Formula & Space group & Case & Functional & Remark & net magnetic moment of the simulation cell (spin only) [Bohr magnetons] & Maximum local spin moment [Bohr magnetons] \\
\hline
HfZrO$_4$ & #11 & N-on-O substitution (site 4 of 4), N doping level: 12.5% & DFT-r2SCAN & - & 1 & 0.481 \\
beta-Si$_3$N$_4$ & #176 & O-on-N substitution (site 1 of 2), on 1 of 16 sublattice sites & DFT-PBE & doubtful & 0.106 & 0.009 \\